4H-SiC [P63mc], La on C's site, 4H polytype, hexagonal (h) C site, charge +2, 1 unpaired electron, La relaxed off the site, no free-carrier scattering, averaged over directions by PBEsol (partly with r2SCAN force constants) + T-matrix and Boltzmann transport (remark: the same calculation in r2SCAN missed its lab check on dopants that give free carriers; the defect's scattering is probably a little low; leaves out scattering by the defect's spin or reorientation; rough, as it's largely extrapolated to long waves; from a small supercell, whose images affect the defect strongly; sensitive to a small gap between the defect's levels) → lattice part of the thermal conductivity at room temperature with 1 × 10²¹ defects per cm³ 28.3 W/(m K)